{"compound": "Ta₂SnTe₄", "space_group": "P2₁/c", "method": "r2SCAN+rVV10", "modulus of rigidity [GPa]": 23.3, "Young's modulus of elasticity [GPa]": 58.1, "Poisson coefficient": 0.25, "ρ [g cm⁻³]": 8.40, "hydrostatic bulk modulus [GPa]": 28.3, "elastic anisotropy (universal index)": 6.6}
{"compound": "GaNiV₂", "space_group": "Immm", "method": "DFT (r2SCAN)", "largest local spin moment inside an integration sphere [Bohr magnetons]": 1.15}
{"compound": "Cd2Ge2As3P", "space_group": "C2", "method": "r2SCAN+rVV10", "modulus of rigidity [GPa]": 32.6, "Young's modulus of elasticity [GPa]": 84.2, "Poisson coefficient": 0.29, "ρ [g cm⁻³]": 5.37, "hydrostatic bulk modulus [GPa]": 66.9, "elastic anisotropy (universal index)": 0.72}
{"compound": "CuCoMg", "space_group": "Imma", "method": "DFT (r2SCAN)", "mean net atomic charge of Mg from Bader analysis [e]": 1.57, "mean net atomic charge of Co from Bader analysis [e]": -0.77, "mean net atomic charge of Cu from Bader analysis [e]": -0.81}